Calculated properties

(001)-oriented tetragonal ZrGeSb surface in P4/nmm; RPBE; adsorption energy of atomic hydrogen at the GGA-RPBE level: 0.05 eV; energy of adsorption of OH (GGA-RPBE): 0.297 eV; RPBE adsorption energy of H relative to that of OH: -0.25 eV
rhombohedral SiTe in R3m; HSE06; calculated Eg (direct): 0.37 eV
monoclinic BiSbTe₃ in P2/m, point defect Si(Sb); the study of a defect in HSE06 (with r²SCAN+rVV10's lattice and size correction); EC − ED (HSE06): 0.60 eV; HSE06 acceptor ionisation energy of the defect, measured from the top of the valence band: 0.04 eV; depth of the deepest CTL from the closest band edge (HSE06 hybrid functional): 0.04 eV
monoclinic OsAl₇Y₂₄O₄₈ in Cm; PBE0; calculated E_gap: 2.7 eV